{"compound": "Zr2Au2C(0001)", "space_group": "P-3m1", "method": "r²SCAN", "γ_surf [J/m²]": 0.80}
{"compound": "Sr2Mg12Mn4Rh9Pd8", "space_group": "R3m", "method": "r2SCAN+rVV10", "maximum local magnetic moment [μ_B]": 3.91, "μ0M [T]": 0.00, "absolute value of the spin polarization at EF [%]": 10, "energy of the lowest non-ferromagnetic order relative to the ferromagnetic state [meV per magnetic atom]": -92}
{"compound": "dizirconium carbide", "space_group": "R-3m", "system": "spin-paired calculation", "method": "r2SCAN+rVV10", "cell volume per atom [Å³ per atom]": 17.2}
{"compound": "CaPdSn2O6", "space_group": "Cmmm", "method": "r2SCAN+rVV10", "density ρ [g/cm³]": 6.37, "formation energy with respect to competing phases [meV per atom]": 22, "cohesive energy [eV per atom]": 5.06}
{"compound": "CaBeGe", "space_group": "P4/nmm", "method": "r²SCAN", "shear modulus [GPa]": 48, "elastic modulus [GPa]": 115}
{"compound": "Sc2W5B7(010)", "space_group": "Cmcm", "method": "r²SCAN", "γ_surf [J/m²]": 3.30}
{"compound": "AgCu2TaTe4", "space_group": "P-42m", "method": "r2SCAN+rVV10", "density ρ [g/cm³]": 6.96, "formation energy with respect to competing phases [meV per atom]": -6, "cohesive energy [eV per atom]": 4.00}
{"compound": "Sc3ThZrCN4(100)", "space_group": "C2/m", "method": "r²SCAN", "γ_surf [J/m²]": 0.66}
{"compound": "Ga7BN8(001)", "space_group": "Cm", "method": "the study of adsorption in HSE06 (starting from r2SCAN's structures)", "remark": "on one of two sides that nearly tie", "HSE06 ΔE_ads(H) [eV]": -0.87}
{"compound": "AgIn17Sb6S36", "space_group": "Pm", "method": "HSEsol", "magnetization M [μB/atom]": 0.00}
{"compound": "Ni3GaAlSi4", "space_group": "Imm2", "method": "r²SCAN", "enthalpy of formation [eV per atom]": -0.43}
{"compound": "BeAl2B2", "space_group": "Cmmm", "method": "r²SCAN", "density ρ [g/cm³]": 2.88, "formation energy with respect to competing phases [meV per atom]": 153, "cohesive energy [eV per atom]": 4.59, "DOS at EF [per eV per atom]": 0.19}
{"compound": "PtSiS", "space_group": "Pca2_1", "method": "r2SCAN+rVV10", "shear modulus [GPa]": 93, "elastic modulus [GPa]": 233}
{"compound": "La2PbBi", "space_group": "Cmcm", "system": "(010) surface", "method": "r²SCAN", "remark": "on the La side of (010), next to La and Pb", "r2SCAN N2(g) dissociative chemisorption barrier [eV]": 0.76, "adsorption energy ΔE_ads of N2 dissociated into neighboring fragments, calculated with r2SCAN [eV]": -1.66}
{"compound": "NaLiCa2Lu2Si2O8F4", "space_group": "P21", "method": "r²SCAN", "cell volume per atom [Å³ per atom]": 13.3}
{"compound": "RhBi3", "space_group": "Im-3", "method": "r2SCAN+rVV10", "enthalpy of formation [eV per atom]": -0.17}